DFT results

Task: estimate the r2SCAN+rVV10 result for K2In2Al3F13 (Cmmm).
Answer: formation energy from the elements -3.33 eV atom⁻¹

Q: What does r2SCAN give for SrCdSbH (P3m1, No. 156)?
A: The r2SCAN-calculated ε_inf is 9.71.

Q: What does r2SCAN give for PbSn(BF4)F3 (Cc)?
A: The formation energy from the elements is -2.76 eV atom⁻¹.

Q: What does r2SCAN give for dititanium oxide (Pnnm, No. 58)?
A: The net magnetic moment μ is 0.00 μB per atom.

Task: estimate the r2SCAN+rVV10 result for Li₃PCl₆ (R3, No. 146).
Answer: net magnetic moment μ 0.00 μB per atom

Task: estimate the PBEsol, at 300 K with vibrations result for BaSi8 (P-3m1).
Answer: atomic volume at 300 K with phonon contributions (PBEsol) 21.87 Å³/atom

Q: What does HSE06 give for LuAlCO (P3̄m1, No. 164)?
A: The calculated smallest direct band-gap energy Eg,dir is 2.33 eV.

Task: estimate the r2SCAN result for Ho₃ScAs₄ (Pm3̄m, No. 221).
Answer: density ρ 7.48 g/cm3, energy relative to the most stable decomposition products 25 meV per atom and N(EF) 0.09 per eV per atom